First-principles data

| formula | space group | case | theory | remark | result |
|---|---|---|---|---|---|
| bare (001) surface of monoclinic HfO2 | - | N atom (bonded to H and 2 C, and to Hf of the surface) of intact adsorbed HNMe2, adsorbed at an areal density of 0.95/nm² | r²SCAN on r²SCAN+rVV10 geometries | the surface is metastable, as it has a lower form | Bader charge on N in the ground state -1.21 e; N Bader charge (core-hole state, incl. hole charge) -1.21 e; number of electrons gained by the adsorbate on core-hole formation from Bader analysis, which overestimates the charge transfer 0.18 |
| cubic InP | F-43m | In on the P site, Q = +3, S = 1/2, point group ~Cs | HSE06 hybrid DFT | this charge is never the stable one | net spin magnetization summed over all In sites 0.64 electrons; net spin magnetization summed over all P sites 0.36 electrons |
| Ga-As bond breaking by H3PO4(aq) in GaAs modeled as a Ga(OH)2(H2O)-AsH2 cluster | - | extra explicit waters: 4, etchant: 1 M, path: new group binds to the metal first | ωB97M-V/C-PCM//B3LYP-D4 | this method missed its lab check; includes the metal's uptake of water; the metal may hold too few waters | free energy of the product complex with respect to the isolated reactants at 25 °C -16.5 kJ mol⁻¹ |
| antiparallel bilayer of GaSe-type AlSe on ZrS2 sliding from AbC AccA to AbC BaaB stacking | - | registry given bottom first, anions in caps, strained to a shared lattice constant a | r²SCAN+rVV10 | not checked against measurements | energy barrier to sliding out of AbC AccA stacking 18.53 meV per unit cell; sliding barrier per area out of AbC AccA stacking 1.554 meV/Å²; sliding barrier out of AbC BaaB stacking 6.57 meV per unit cell; τ_max out of AbC AccA stacking 317 MPa |
| gaseous iPr | - | name: isopropyl radical | G0W0@ωB97X-D3(BJ)//ωB97X-D3(BJ) | not checked against measurements | EB of occupied level 1 (numbered from the HOMO, degenerate levels grouped) 7.9 eV; EB of occupied level 2 (numbered from the HOMO, degenerate levels grouped) 12.7 eV; EB of occupied level 3 (numbered from the HOMO, degenerate levels grouped) 12.8 eV; EB of occupied level 4 (numbered from the HOMO, degenerate levels grouped) 13.7 eV; EB of occupied level 5 (numbered from the HOMO, degenerate levels grouped) 14.0 eV; EB of occupied level 6 (numbered from the HOMO, degenerate levels grouped) 14.4 eV |
| an N dangling bond (backed by two Si) near the interface of Si3N4 on the polar faces of GaN | - | 3.3 Å into the amorphous Si3N4 from interface 1, the Ga face, (0001), of GaN against Si3N4, total charge 0, reaction: N• + H2 → N-H + H | LC-ωPBE + transition-state theory with a kT/h prefactor | one path at one site in one model; not checked against measurements | base-10 logarithm of the zero-point-corrected forward rate in s⁻¹ at 125 °C 10.2; base-10 logarithm of the zero-point-corrected forward rate in s⁻¹ at 400 °C 11.5; log10 kr (s⁻¹, ZPE-corrected, T = 125 °C) 1.0; log10 kr (s⁻¹, ZPE-corrected, T = 400 °C) 6.1 |
| pristine p(2×2)-reconstructed Ge(100) with buckled dimers | - | C atom (bonded to 3 H and Pt; one of 3 alike) of intact adsorbed Pt(MeCp)Me3, adsorbed at an areal density of 0.78/nm² | r²SCAN+rVV10 | partly dissociated, with a bond stretched by over 18%; at best metastable, as a reacted form is lower | d(C–H) 1.09 Å; d(C–Pt) 2.09 Å; z coordinate relative to the highest non-hydrogen atom of the slab without adsorbate 3.2 Å |
| CH3OH* → CH3O* + H* on Ir(211) precovered with 12.8 F/nm² | - | surface cell area 1.09 nm² | harmonic transition-state theory on RPBE//rev-vdW-DF2 | the barrier may be far too high, as the path may not begin at the reactant's lowest pose; any barrier to entering the layer is left out | log10(sr) at 300 °C, with sr the reactive sticking coefficient without blocking by the layer -14.7 |